DFT results

CrBrI2 (Amm2, orthorhombic); DFT-LDA (remark: not the ground state; doubtful: it includes the strain energy of another functional's geometry); energy relative to the Ama2 structure -0.100 meV/atom
Ti2TaIr (P4/mmm, tetragonal); RPA@r2SCAN; energy relative to the Ama2 structure 45.50 meV/atom